Calculated properties

formula	symmetry	case	functional	result	lab value
Cs$_{2}$La$_{6}$Te$_{9}$	No. 193	-	r2SCAN+rVV10	B$_{0}$ 27 GPa	-
SrMg$_{2}$Pt$_{2}$	No. 139	-	r2SCAN	B$_{0}$ 76 GPa	-
SnGeO$_{3}$	No. 148	-	evGW0 from r2SCAN	E$_{g}$^dir (evGW₀) 5.15 eV	-
Mg$_{4}$Sc$_{3}$Sb$_{2}$N$_{9}$	No. 12	-	r2SCAN+rVV10	calculated density 5.13 g cm⁻³; energy relative to the most stable decomposition products 49 meV per atom; cohesive energy (E$_{coh}$) 4.92 eV atom⁻¹	-
Ti$_{2}$CBi	No. 166	-	r2SCAN+rVV10	shear modulus μ 49 GPa; Young's modulus E 129 GPa	-
YSn4	I4/m	-	r2SCAN	mean atomic volume 26.0 Å^3/atom	-
Ca$_{2}$LaReO$_{4}$(PO$_{4}$)$_{2}$	No. 141	-	r2SCAN	magnetic moment 0.00 Bohr magnetons per atom	-
CuHgZnAlTe$_{4}$	No. 7	-	r2SCAN+rVV10	magnetic moment 0.00 Bohr magnetons per atom	-
PrIrH$_{6}$	No. 166	-	r2SCAN	B$_{0}$ 78 GPa	-
Tl$_{2}$Cd$_{23}$Be$_{5}$S$_{30}$	No. 1	-	r2SCANh	mean atomic volume 23.3 Å^3/atom	-
BaBeH$_{4}$	No. 62	-	r2SCAN	mean atomic volume 12.5 Å^3/atom	-
EuAl	No. 59	-	r2SCAN	mean atomic volume 26.9 Å^3/atom	-
AcVO$_{4}$	No. 62	no spin	r2SCAN	mean atomic volume 14.3 Å^3/atom	-
MgZr$_{2}$Cu$_{2}$	No. 127	(111)-oriented surface	r2SCAN	E$_{vac}$ − E$_{F}$ 3.78 eV	-
Li$_{5}$Ta$_{6}$Se$_{12}$	No. 162	-	r2SCAN	mean atomic volume 18.9 Å^3/atom	-
hexagonal zinc metatitanate	-	-	r2SCANh	theoretical minimum vertical gap between the valence and conduction bands 4.48 eV; calculated density 5.23 g cm⁻³; energy relative to the most stable decomposition products 9 meV per atom	band gap = 3.1 eV, density = 5.16 g/cm³
Zr$_{3}$InC	No. 221	-	r2SCAN	magnetic moment 0.00 Bohr magnetons per atom	-
Sb2SiO5	Cmc21	(100) surface	r2SCAN	ionisation energy 7.39 eV	-
CsGaS$_{2}$-mC16	No. 15	-	evGW0 from r2SCAN	E$_{g}$^dir (evGW₀) 5.52 eV	-
La$_{3}$GdO$_{4}$Cl$_{4}$	No. 25	-	an estimate of Ce³⁺'s light (r2SCAN+U ΔSCF and a learned potential's force constants, scaled to measurement)	estimated Ce³⁺ 5d→4f emission energy 3.23 eV	-
Cs2RbTeF	Imma	(130) surface	r2SCAN	surface energy γ 0.30 J/m²	-
NaIrS$_{2}$	No. 164	H$_\text{i}$ center	r2SCAN, against HSE06's band edges	donor CTL below the CB minimum 0.92 eV; acceptor level above the VBM 1.30 eV; distance of the deepest charge transition level from the closer band edge 0.92 eV	-
Mg$_{3}$Pt$_{5}$B	No. 26	(032)-oriented surface	r2SCAN	surface energy γ 1.62 J/m²	-
Al$_{2}$TeO$_{6}$	No. 162	(11$\bar{2}$0)-oriented surface	r2SCAN	surface energy γ 1.65 J/m²	-
CaMgAl2Si2N6	P21	-	r2SCAN	mean atomic volume 11.1 Å^3/atom	-
Na$_{2}$Ba$_{3}$Sr$_{3}$Ca$_{2}$B$_{6}$N$_{12}$	No. 166	-	HSE06	magnetic moment 0.00 Bohr magnetons per atom	-
CuZn$_{2}$Ta$_{2}$N$_{5}$	No. 36	(110)-oriented surface	r2SCAN	surface energy γ 1.29 J/m²	-
LaNiZn	No. 62	(112)-oriented surface, no spin	r2SCAN	E$_{vac}$ − E$_{F}$ 3.10 eV	-
delta-Ni2Al3	P-3m1	-	r2SCAN	ΔE$_{f}$ -0.64 eV atom⁻¹	formation enthalpy = -282.4 kJ/mol (hexagonal, 298 K)
Rb$_{6}$V$_{2}$O$_{7}$(O$_{2}$)	No. 4	-	r2SCAN	theoretical VBM–CBM gap 3.50 eV	-
Sc$_{4}$Fe$_{3}$Co$_{5}$	No. 187	-	r2SCAN	magnetic moment 1.01 Bohr magnetons per atom	-
LaAg2In	Fm-3m	-	PBEsol	B$_{0}$ 78 GPa	-